DFT results

CdZnO2 (P2_1) by r²SCAN shifted to the HSE06 gap -> static index of refraction (electronic only) 2.22, optical permittivity ε_opt 4.94, refractive index at a wavelength of 589 nm 2.32, static electronic birefringence 0.043, double refraction for 589 nm light 0.068, direct optical absorption onset E_onset at 1 μm⁻¹ 1.51 eV
Ba2CaSb2 (P2_1/c) by r²SCAN+SOC -> spin-orbit-induced spin splitting in the valence band 0.00 meV, VB spin-splitting coefficient α 0.00 eV Å, conduction-band spin splitting Δc 0.00 meV, conduction band spin splitting parameter αc 0.00 eV Å
C10H10O4S2 (P-1) by HSE -> computed band gap 3.8 eV
Hf2Zr3Fe2 (C2/m) by r²SCAN+SOC -> magneto-crystalline anisotropy energy density K_MCA 0.74 MJ/m³, E_MAE 0.31 meV per magnetic atom